Calculated properties

beta-tellurium dioxide was studied in diffusion Monte Carlo on cohesion (with LDA's fixed nodes, against r²SCAN+rVV10), where its DMC correction to the cohesive energy equals -0.37 eV per atom.

Within r²SCAN, triclinic Hf2Ga2N (P-1) is found to have a mean atomic volume of 15.7 Å3/atom.